Computed values

r2SCAN predicts that spinel Y2CdS4 (Fd-3m) has a density of 3.90 g/cm³, an energy above competing phases of -2 meV/atom and a cohesive energy of 4.97 eV/atom. Measurements on Y2CdS4 (Fd-3m) find a density of 3.94 g/cm³ (spinel, calculated from X-ray cell). r2SCAN gives Ni2GaSi3 (R3m) a density of 5.64 g/cm³, an energy above competing phases of -15 meV/atom, a cohesive energy of 4.74 eV/atom and a states at Fermi level of 0.16 per eV per atom. r2SCAN predicts that LiPF6 (P312) has a density of 3.08 g/cm³, an energy above competing phases of 18 meV/atom and a cohesive energy of 4.22 eV/atom. Experiment gives LiPF6 (R-3) a density of 2.84 g/cm³. r2SCAN+U predicts that SrCrO2 (P4/mmm) has a density of 5.22 g/cm³ and an energy above competing phases of 37 meV/atom.